Simulation summary

[r2SCAN] monoclinic Co2Ni3Pd3 (Cm, no. 8), neutral nickel-on-palladium antisite defect (next to 4 Co, 5 Ni and 3 Pd), 24-atom supercell: average outward displacement of the defect's nearest neighbors = -0.047 angstrom, maximum host-atom displacement = 0.087 angstrom
[HSE06] orthorhombic Cd4S4TeZn (Imm2, no. 44): volume = 26 Å³/atom
[r²SCAN+SOC] ZrAu2 (I4/mmm): volume = 19 Å³/atom
[PBEsol] (11-20)-oriented rhombohedral Al4Co2Ni surface (R3m, no. 160), thickness t = 4.1 Å: workfunction = 4.2 eV